Simulation summary

amorphous InGaZnO_x (In/Ga/Zn molar ratio 1/1/2), H atom (neighbours Ga at 1.79 Å (which has 3 O), In at 1.92 Å (4 O); nearest O at 2.75 and 2.82 Å) at an O vacancy holding one H (charge 0; as H on metal; the missing O was bonded to 1 In, 1 Ga and 1 Zn; nearest metals In at 2.0 Å, Zn at 2.2 Å, Ga at 2.4 Å, Zn at 3.1 Å and Zn at 3.2 Å)
functional: HSE06 on r2SCAN geometries
remark: not checked against measurements; a learned potential made the glass; it may ionize in a larger cell; this form is never the stable one in HSE06
¹H isotropic hyperfine coupling constant: 6.7 MHz
smallest-magnitude eigenvalue of the ¹H hyperfine matrix: -2.1 MHz
¹H HFCC (intermediate-magnitude principal component): -3.4 MHz
largest-magnitude eigenvalue of the ¹H hyperfine matrix: 25.6 MHz

amorphous InGaZnO_x (In/Ga/Zn molar ratio 1/3/2), H atom (neighbours Ga at 1.67 Å (which has 4 O), In at 2.12 Å (4 O); nearest O at 2.55 and 2.66 Å) at an O vacancy holding one H (charge 0; as H on metal; the missing O was bonded to 1 In and 2 Ga; nearest metals Ga at 1.7 Å, In at 2.2 Å, Ga at 2.8 Å, Ga at 2.8 Å and Ga at 3.3 Å)
functional: HSE06 on r2SCAN geometries
remark: not checked against measurements; a learned potential made the glass; this form is never the stable one in HSE06
¹H isotropic hyperfine coupling constant: 6.9 MHz
smallest-magnitude eigenvalue of the ¹H hyperfine matrix: 4.7 MHz
¹H HFCC (intermediate-magnitude principal component): 4.8 MHz
largest-magnitude eigenvalue of the ¹H hyperfine matrix: 11.1 MHz

amorphous In-Zn oxide (In:Zn = 1:5), H atom (neighbours Zn at 1.57 Å (which has 3 O), Zn at 1.74 Å (3 O); nearest O at 2.41 and 2.48 Å) at an O vacancy with one H 2.0 Å away (charge 0; as H on metal; the missing O was bonded to 4 Zn; the metals nearest to the vacant site are Zn at 1.9 Å, Zn at 1.9 Å, Zn at 2.3 Å, Zn at 2.4 Å and Zn at 3.4 Å)
functional: LAK on r2SCAN geometries
remark: not checked against measurements; a learned potential made the glass; it may ionize in a larger cell; this form is never the stable one in HSE06
¹H isotropic hyperfine coupling constant: 48.8 MHz
smallest-magnitude eigenvalue of the ¹H hyperfine matrix: 46.6 MHz
¹H HFCC (intermediate-magnitude principal component): 47.2 MHz
largest-magnitude eigenvalue of the ¹H hyperfine matrix: 52.5 MHz

amorphous Ga-Zn oxide (Ga:Zn = 5:1), H atom (neighbours Ga at 1.57 Å (which has 4 O); nearest O at 2.45 and 2.49 Å) at an O vacancy with one H 2.9 Å away (charge 0; as H on metal; the missing O was bonded to 3 Ga; the metals nearest to the vacant site are Ga at 1.7 Å, Ga at 1.8 Å, Ga at 2.2 Å, Ga at 3.4 Å and Ga at 3.4 Å)
functional: r²SCAN
remark: not checked against measurements; a learned potential made the glass; this form is never the stable one in HSE06
¹H isotropic hyperfine coupling constant: 14.8 MHz
smallest-magnitude eigenvalue of the ¹H hyperfine matrix: 13.7 MHz
¹H HFCC (intermediate-magnitude principal component): 13.8 MHz
largest-magnitude eigenvalue of the ¹H hyperfine matrix: 17.0 MHz

gallium zinc oxide (amorphous, 1 Ga per 2 Zn), H atom (neighbours Ga at 1.67 Å (which has 4 O), Zn at 1.75 Å (3 O); nearest O at 2.75 and 2.92 Å) at an O vacancy holding one H (charge 0; as H on metal; the missing O was bonded to 2 Ga and 1 Zn; nearest metals Zn at 1.7 Å, Ga at 2.1 Å, Ga at 2.1 Å, Ga at 3.4 Å and Zn at 3.4 Å)
functional: LAK on r2SCAN geometries
remark: not checked against measurements; a learned potential made the glass; it may ionize in a larger cell; this form is never the stable one in HSE06
¹H isotropic hyperfine coupling constant: 48.6 MHz
smallest-magnitude eigenvalue of the ¹H hyperfine matrix: 39.8 MHz
¹H HFCC (intermediate-magnitude principal component): 41.2 MHz
largest-magnitude eigenvalue of the ¹H hyperfine matrix: 64.8 MHz